Q: What does r2SCAN molecular dynamics give for the recoil ejection of Al from the surface of surface obtained by adding 7.3 O atoms per nm² to bare Al(111) (Al launched straight out along the surface normal, E_recoil = 7.078 eV, 8×Al-Al + 2×Al-O bonds, 0.70 Å under the highest atom, A = 0.83 nm², T = 0 K, one run)?
A: The restoring force on Al at 7.66 fs is 0.95 eV/Å, the restoring force on Al at 15.56 fs is 0.82 eV/Å, the restoring force on Al at 22.34 fs is 1.74 eV/Å, the restoring force on Al at 31.13 fs is 2.24 eV/Å, the restoring force on Al at 41.13 fs is 2.14 eV/Å and the restoring force on Al at 50.77 fs is 1.82 eV/Å.